compound	symmetry	method	remark	effective mass of electrons [m_0]
KNbS<sub>2</sub>	No. 187	DFT (r2SCAN)	doubtful	0.92